{"formula": "melt-quenched amorphous InGaZnO4 (quench rate 270 K/ps)", "case": "O atom (neighbours Zn at 1.93 Å (which has 4 O), Zn at 2.02 Å (4 O), Zn at 2.02 Å (4 O), Zn at 2.18 Å (5 O); 2.42 Å from the defect) with the most spin in its sphere at interstitial H (charge 0; as H on metal; nearest metals Zn at 1.7 Å, Zn at 1.7 Å, Zn at 2.6 Å, Zn at 2.7 Å and Zn at 3.0 Å)", "xc": "HSE06 on r2SCAN geometries", "remark": "a learned potential made the glass; this form is never the stable one in HSE06", "¹⁷O Fermi contact term [MHz]": -52.0, "¹⁷O hyperfine coupling A_xx (smallest-magnitude principal value) [MHz]": -5.0, "¹⁷O HFC tensor principal value of intermediate magnitude [MHz]": -6.0, "¹⁷O hyperfine tensor eigenvalue of greatest magnitude [MHz]": -145}